## BaAg2SiTeS2Se (Cm)
BLYP results
remark: doubtful: this method may have relaxed the cell to another structure than the given one
hole mass (harmonic mean over directions): 0.949 m_e

## TiZrSnS₆ (No. 8)
r2SCAN+D3(BJ) results
hole mass (harmonic mean over directions): 0.931 m_e
highest zone-centre vibration of the computed cell: 363.7 cm⁻¹

## LuScAl₂O₆ (No. 146)
mBEEF results
remark: doubtful: the cell isn't fully relaxed
hole mass (harmonic mean over directions): 2.048 m_e
energy of mixing from LuSc3O6 and LuAl3O6 in the R3 structure: -9.248 meV/atom

## Ba2O2Te (C2/m)
PBEsol results
hole mass (harmonic mean over directions): 0.584 m_e
shear modulus (Hill average): 23.60 GPa
Young's modulus (Hill average): 60.71 GPa
Poisson's ratio (Hill average): 0.286
longitudinal speed of sound in a polycrystal: 3.702 km/s

## AgAuI₂ (No. 12)
PBEsol results
remark: doubtful
hole mass (harmonic mean over directions): 0.562 m_e

## RbCsTl₂BrCl₃ (No. 6)
LAK results
remark: doubtful
hole mass (harmonic mean over directions): 1.367 m_e

## CsNa₂SbSeS₃ (No. 8)
SOGGA11 results
remark: doubtful
hole mass (harmonic mean over directions): 2.593 m_e

## Li2RaSnSe4 (I-42m)
r2SCAN+D3(BJ) results
hole mass (harmonic mean over directions): 0.806 m_e